| Compound | System | Method | Remark | ω_harm [cm-1] |
|---|---|---|---|---|
| amorphous SiO2 surface with 4.1 OH groups per nm² | band of the symmetric Si-O stretch of O bonded to two Si (mixed with the Si-C stretch of CH2 bonded to C and Si; the lower in wavenumber of 2 such; one mode per cell) at the reacting site after the step O-H* + O-Si(nPr)Cl2* → (O)2Si(nPr)Cl* + HCl (earlier: Si(nPr)Cl3 binds at O-H and loses Cl as HCl), lateral cell size 1.5 nm² | DFT-PBEsol | such values missed their lab check in r2SCAN+rVV10; one small patch, and a learned potential made the glass; the product may have lower forms; less sure, as it couples to atoms that were held | 678 |